Within r2SCAN on HSE06 geometries, a pair made of a substitutional fluorine impurity at the nitrogen site and a substitutional fluorine impurity at the nitrogen site in gallium nitride (charge +1, spin 1/2, about C1 symmetry, nucleus: Ga with 1 F at 1.88 Å, 2 N at 1.92 to 1.93 Å and 1 Ga at 2.51 Å, 3.19 Å from the atom with the most spin) (remark: this charge is never the stable one; the isotropic part lacks core polarization; in a test radical the isotropic part was over 25% off the all-electron value) is found to have an isotropic hf interaction constant a of ⁶⁹Ga of 1111 MHz and a Ga-69 dipolar hyperfine constant A$_{dip}$ (A∥ = A$_{iso}$ + 2A_dip) of 47.0 MHz.